DFT results

rock-salt TiN (Fm-3m), Pd–vacancy defect pair (Pd<sub>Ti</sub>–v<sub>Ti</sub>), in the lowest-energy configuration along its migration path
functional: r2SCAN meta-GGA
remark: a rival form or path lies close; not checked against measurements
defect relaxation volume: 2.9 Å^3

indium zinc oxide (amorphous, 1 In per 1 Zn), O atom (bonded to 2 In and 1 Zn; to 2 In and 2 Zn without the defect; 2.68 Å from the defect) at an O vacancy (charge 0; the missing O was bonded to 1 In and 3 Zn; nearest metals In at 1.7 Å, Zn at 1.7 Å, Zn at 1.7 Å, Zn at 2.6 Å and Zn at 3.3 Å)
functional: LAK on r2SCAN geometries
remark: such values missed their lab check; a learned potential made the glass
C_Q (e²qQ/h) of ¹⁷O: 3.61 MHz

one Sb atom on free-standing graphene with a six-atom hole (one ring) whose 6 rim atoms are replaced by O
functional: rev-vdW-DF2 on r2SCAN+rVV10 geometries
remark: the same calculation in r2SCAN+rVV10 missed its lab check
E<sub>ads</sub> at the most favorable site, referenced to the isolated atom, positive for binding: 0.21 eV
E<sub>TS</sub> − E<sub>free</sub> atom for penetration through the sheet: 0.89 eV
energy of the lowest-energy site referenced to the adatom on the pristine sheet: -0.03 eV
energy of the penetration transition state referenced to the adatom on the pristine sheet: 1.07 eV

AlN(10-10), with one NH2 on each top Al and one H on each top N, reaction N-H* + ZnEt2 → N-ZnEt* + C2H6 (first ligand exchange), 0.93 nm² cell
functional: r2SCAN+rVV10
remark: this method missed its lab check on barriers
transition-state energy relative to the adsorbed state: 0.54 eV
transition-state energy relative to the separated reactants: -0.22 eV
E<sub>a</sub>,rev (from adsorbed products): 1.62 eV
overall reaction barrier, maximum energy rise from any state to a subsequent state, including product desorption: 0.54 eV

gas-phase dissociative electron attachment e⁻ + Zr(NHMe)(OMe)3 → Zr(NHMe)(OMe)2 + OCH3⁻
functional: B2GP-PLYP-D3(BJ)//ωB97X-D3(BJ)
remark: not checked against measurements
thermodynamic threshold (T = 0 K): 3.41 eV

Mo6 cluster on Ir(111), not reacted with the substrate
functional: DFT (PBEsol)
remark: the same calculation in r2SCAN+rVV10 missed its lab check
energy of the heaped or upright form less the flat-lying form: 0.82 eV

amorphous WO<sub>3</sub> with 4.1 × 10¹⁴ OH/cm² (model of W native oxide), reaction MoO2Br2 → MoO2Br* + Br*, at a gas pressure of 10 Pa, in a 1.46 nm² simulation cell
functional: transition-state theory on HSE06-D3(BJ)//r2SCAN+rVV10
remark: r2SCAN+rVV10 missed its lab check on sticking probabilities; a lower path may exist; a structure isn't fully relaxed; one patch of a glass that a learned potential made; the saddle may be that of another motion; with estimated vibrations
decadic logarithm of the rate coefficient in s⁻¹ for reaction out of the adsorbed state at 250 °C: 10.3

bare α-Al2O3(0001), surface Al atom (bonded to 3 O, and to Cl of the adsorbate; 0.5 Å above the adsorbate-free surface's top heavy atom) beside reacted SiH3Cl (split into SiH3 (on O) and Cl (on Al)), coverage 0.73 per nm²
functional: PBEsol ΔSCF on r2SCAN+rVV10 geometries
remark: its lab check passed, but had no case like this; other products may be lower
aluminum 2p3/2 core-electron binding energy shift (ΔCEBE) from the same level in the substrate: -0.73 eV

gas-phase formation of CuH and SiCl(CH<sub>3</sub>)<sub>3</sub> from CuCl and SiH(CH<sub>3</sub>)<sub>3</sub> via ligand exchange
functional: PBE0-D3(BJ)//ωB97X-D3(BJ)
remark: not checked against measurements
Δ<sub>r</sub>H(298 K): 2.9 kJ/mol

NiSi(010) (clean surface, Pnma indexing, b = shortest axis), C atom (bonded to 2 C and O, and to Si of the surface) of intact adsorbed acetylacetone (enol), surface concentration Γ = 0.89 nm⁻²
functional: RPBE ΔSCF on r2SCAN+rVV10 geometries
remark: not checked against measurements; the thin slab distorts; the surface is metastable, as it has a lower form
core-level C 1s binding-energy shift (relative to C bonded to O and 2 C in gaseous Hacac, 1.25, 1.43 and 1.50 Å from its heavy neighbours, after adding the adsorbate-free surface's work function): -2.05 eV

elementary step SiClF<sub>2</sub>* + * → SiClF* + F* on TaSi<sub>2</sub>(10-12) with Si termination
functional: RPBE//rev-vdW-DF2
remark: not checked against measurements
reaction energy relative to isolated adsorbed species, without coadsorbate interactions: 0.27 eV

free pair of neutral technetium and iodine atoms, spin-polarized (unrestricted), lowest state found
functional: scalar-relativistic r2SCAN
⟨S^2⟩ at 2.4 Å separation: 12.01

SiOCH-like methylated a-SiO<sub>2</sub> (2.8 Si-CH<sub>3</sub>/nm², 1.4 OH/nm²) after MoO<sub>2</sub>Br<sub>2</sub> has reacted with surface O-H to give surface O-MoO<sub>2</sub>Br and release HBr, H2 adsorbed, 1.45 nm² supercell
functional: transition-state theory on rev-vdW-DF2//r2SCAN+rVV10
remark: not checked against measurements; one patch of a glass that a learned potential made; the slab may have a lower form
log10[k<sub>des</sub>,mol (s⁻¹)] at 150 °C: 12.7
log10[k<sub>des</sub>,mol (s⁻¹)] at 250 °C: 12.6
log10[k<sub>des</sub>,mol (s⁻¹)] at 350 °C: 12.5
log10[k<sub>des</sub>,mol (s⁻¹)] at 450 °C: 12.5

gas-phase reaction AgEt → AgH + C2H4
functional: ωB97M-V//PBE0-D3(BJ)
remark: not checked against measurements
ΔH<sub>rxn</sub> at 298 K: 79.5 kJ/mol
ΔG<sub>r</sub> at 298 K and 1 bar: 42 kJ/mol
ΔG<sub>r</sub> at 500 K and 1 bar: 16 kJ/mol
ΔG<sub>r</sub> at 700 K and 1 bar: -10 kJ/mol

the gas-phase reaction Ag(hfac)(PMe3) → Ag(hfac) + PMe3, hfac: hexafluoroacetylacetonato
functional: a collision-limit estimate on CCSD(T)//PBE0-D3(BJ)
remark: not checked against measurements
upper bound on log10(k∞/s⁻¹) at 200 °C: -1.0
upper bound on log10(k∞/s⁻¹) at 300 °C: 2.3
upper bound on log10(k∞/s⁻¹) at 400 °C: 4.7

Hf/N-terminated HfN(100) with adsorbed CH<sub>2</sub>CNH
functional: detailed balance with unit sticking on rev-vdW-DF2
remark: this method missed its lab check on binding energies
log10(k<sub>des</sub>/s⁻¹) at 200 °C: -8.1
log10(k<sub>des</sub>/s⁻¹) at 300 °C: -3.6
log10(k<sub>des</sub>/s⁻¹) at 400 °C: -0.4

Al(C<sub>2</sub>H<sub>5</sub>)Cl* dissociation to AlCl* + C<sub>2</sub>H<sub>5</sub>* on RuAl(100)-Al
functional: harmonic transition-state theory on optB88-vdW//rev-vdW-DF2
remark: the same calculation in rev-vdW-DF2 missed its lab check on barriers
log10(k<sub>f</sub>/s⁻¹) at 200 °C: 7.5
log10(k<sub>f</sub>/s⁻¹) at 300 °C: 8.4
log10(k<sub>f</sub>/s⁻¹) at 400 °C: 9.0
log10 of the site-normalized backward rate constant in s⁻¹ at unit coverages, 300 °C: 10.0

W(CO)<sub>2</sub>⁻ formation through loss of neutral PH<sub>3</sub> in DEA to gaseous W(CO)<sub>2</sub>(PH<sub>3</sub>)
functional: CCSD(T)//ωB97X-D3(BJ)
remark: not checked against measurements; some of this molecule's thresholds have a large triples correction
thermodynamic threshold (T = 0 K): 0.29 eV

heterostructure of SiO<sub>2</sub> on 4H-SiC with (11-20) substrate orientation, Si atom (bonded to 4 O at 1.58 to 1.62 Å; 3.8 Å from the defect's centre; 3.3 Å into the amorphous SiO2 from the interface) at interstitial C (charge +2; 3.9 Å into the amorphous SiO2 from the interface) in a stack
functional: r2SCAN ΔSCF on HSE06 geometries
remark: atoms' shifts narrowly missed their lab check; one small model of the interface; includes a wider rearrangement of the stack; not converged with the cell's size; the frozen core made Si's shifts 12% too large in test molecules; includes this model's interface dipole
Si 2p CLS vs. the mean BE inside defect-free 4H-SiC: 2.67 eV

aqueous cleavage of the Si-H bond of SiH(SiH3)2-H (a cluster model of silicon) by HF with H3O⁺, direct mechanism with no adduct intermediate, 3 additional explicit waters, preformed etchant complex at 1 mol/L
functional: B3LYP-D4/C-PCM
remark: this method missed its lab check
ΔG at 25 °C from the lower to the upper of the two points defining the ωB97M-V barrier: 114.8 kJ/mol

Cu adatom on free-standing 1L 1H-MoS<sub>2</sub> with one top-face S atom exchanged for O
functional: r2SCAN+rVV10
remark: this method missed its lab check
E<sub>ads</sub> at the most favorable site, referenced to the isolated atom, positive for binding: 1.79 eV
E<sub>TS</sub> − E<sub>free</sub> atom for penetration through the sheet: 2.64 eV
energy relative to bulk Cu at its deepest site: 2.35 eV
transition-state energy for passing through the sheet, relative to bulk Cu: 6.78 eV
energy of the lowest-energy site referenced to the adatom on the pristine sheet: -0.01 eV
energy of the penetration transition state referenced to the adatom on the pristine sheet: 4.42 eV

LaF<sub>3</sub> surface with (0001) orientation, reaction La(py)2* + 3 F* → La vacancy + LaF3(py)2(g) (py = pyridine) at a top La atom (originally bonded to 9 F), 1.33 nm² surface cell
functional: rev-vdW-DF2//r2SCAN+rVV10
remark: not checked against measurements; a state may be metastable
energy cost of releasing the etch product from the surface into the gas phase: 4.23 eV

zinc-blende GaP (F-43m), Fe on Ga's site
functional: HSE06 hybrid DFT
shortest Fe–P bond length, q = 0: 2.35 angstrom
Fe off-site displacement, q = 0: 0.04 angstrom
shortest Fe–P bond length, q = -1: 2.35 angstrom
Fe off-site displacement, q = -1: 0.03 angstrom
shortest Fe–P bond length, q = -2: 2.28 angstrom
Fe off-site displacement, q = -2: 0.01 angstrom

zinc-blende GaAs (F-43m), Ga vacancy defect (v<sub>Ga</sub>), charge -1, spin 1, about C3v symmetry, nucleus: As with 3 Ga at 2.44 to 2.46 Å, with the most spin, mean of 3 alike
functional: HSE06 hybrid DFT
remark: probably depends on the cell's size
Voronoi spin population of the atom: 0.372 electrons
s-orbital spin population in the atom's PAW sphere: 0.021 electrons
net p-electron spin within the atom's projector augmented-wave sphere: 0.188 electrons

gas-phase abstraction Ir(EtCp)(chd) + OH → Ir(cyclo[C(CH2CH2)CHCHCHCH])(chd) + H2O, chd: 1,3-cyclohexadiene
functional: PBE0-D3(BJ)//ωB97X-D3(BJ)
remark: the same calculation in ωB97M-V missed its lab check on transition metals' reaction enthalpies
Δ<sub>r</sub>H(298 K): -69.7 kJ/mol

Cu substituting for Co at the Σ11 (113)[1-10] symmetric tilt grain boundary in fluorite CoSi2, one solute atom per 0.94 nm²
functional: RPBE
remark: not checked against measurements; the fracture surfaces are metastable
Rice-Wang change in cleavage work per impurity atom (negative when embrittling), impurity left in place on cleavage: -0.57 eV

gaseous PtOF, name: fluorooxoplatinum
functional: PBE0-D3(BJ)//ωB97X-D3(BJ)
remark: not checked against measurements
anion VDE: 3.57 eV

clean (0001) facet of Ru, reaction CCTBA → C12H9Co2O6* + H* (by C-H scission; CCTBA = dicobalt hexacarbonyl tert-butylacetylene), 1.01 nm² supercell
functional: r2SCAN+rVV10
d<sub>TS</sub>(C–H) of the bond cleaved in the reaction: 1.61 angstrom
lower bound on the magnitude of the imaginary vibrational frequency at the transition state: 822 cm-1
zero-point correction to the activation energy measured from the separated reactants: -0.26 eV

a free-standing (100) film of 6 cation layers cut from antipolar orthorhombic (Pbca) HfO2, indexed on a 10.0 × 5.2 × 5.0 Å cell, with 1 HF taken up on each face per 26 Å² cell
functional: HSE06 on r2SCAN+rVV10 geometries
remark: not checked against measurements
surface energy γ (mean of both faces, relative to the crystal and free HF at 0 K): 0.55 J m⁻²
formation energy relative to monoclinic P21/c bulk and gas-phase HF at 0 K: 206.8 meV per cation
bulk energy difference ΔE, parent phase minus monoclinic (P21/c) phase: 57.8 meV per cation
binding energy per adsorbed HF relative to the pristine film (negative for favorable binding): -2.308 eV

the gas-phase oxidative addition Rh(CH2CHCH2)(CO) + HI → RhH(CH2CHCH2)I(CO)
functional: PBE0-D3(BJ)//ωB97X-D3(BJ)
remark: the same calculation in ωB97M-V missed its lab check on transition metals' reaction enthalpies
Δ<sub>r</sub>H(298 K): -149.5 kJ/mol

m-ZrO<sub>2</sub> (011) slab in vacuum (P21/c, 8 cation layers), with 3 adsorbed H<sub>2</sub>O per face in a 38 Å² surface unit cell
functional: LDA on r2SCAN+rVV10 geometries
remark: the same calculation in r2SCAN+rVV10 missed its lab check
surface energy γ (mean of both faces, relative to the crystal and free H2O at 0 K): -0.53 J m⁻²
binding energy per adsorbed H<sub>2</sub>O relative to the pristine film (negative for favorable binding): -1.751 eV

host Zn-O bond close to the interface of an amorphous Al<sub>2</sub>O<sub>3</sub> film on amorphous InGaZn<sub>4</sub>O<sub>7</sub>, 0.1 Å into the amorphous InGaZn4O7 from interface 2, total charge 0, reaction: Zn-O + H2O → Zn-OH + H-O
functional: r2SCAN meta-GGA
remark: one path at one site in one model; the bonds that change differ from those named; an end point may not be fully relaxed; more than one step, with one saddle converged; not checked against measurements
transition-state energy relative to the isolated neutral site and gas-phase H<sub>2</sub>O: 1.42 eV